Simulation summary

According to HSE06, with r²SCAN's spin-orbit correction, tetragonal Bi2OS2 (P4/nmm) has a theoretical band gap energy Eg of the photodiode material of 0.69 eV. According to DFT (r2SCAN), CaNiSi3 (I4mm) has a mass density of 3.82 g/cm^3, an energy relative to competing phases of 13 meV atom⁻¹, a crystal binding energy relative to isolated atoms of 4.64 eV/atom and a Fermi-level density of states of 0.27 per eV per atom.